DFT results

r2SCAN predicts that AsK2Mg2Sb (space group P4mm) has a lowest optical phonon at the zone centre (negative if imaginary) of 88.66 cm⁻¹, a mean lattice thermal conductivity at 300 K of 3.032 W/(m K), a lattice thermal conductivity across the c axis at 300 K of 3.942 W/(m K) and a mean lattice thermal conductivity at 300 K with a single isotope of each element of 3.072 W/(m K). r2SCAN+D3(BJ) gives AuCl6Zr (space group P-1) ((010) plane strained biaxially by -1%) a lowest optical phonon at the zone centre (negative if imaginary) of 56.88 cm⁻¹. r2SCAN gives IrMnNiV (space group Pmmm) (+2% uniaxial deformation along [100], cell otherwise fixed) (remark: doubtful) a lowest optical phonon at the zone centre (negative if imaginary) of 144.6 cm⁻¹. r2SCAN predicts that AlCoMnTa (space group F-43m) (at 4.5 gigapascals) has a lowest optical phonon at the zone centre (negative if imaginary) of 222.1 cm⁻¹, a mean lattice thermal conductivity at 300 K of 29.60 W/(m K) and a mean lattice thermal conductivity at 300 K with a single isotope of each element of 29.60 W/(m K).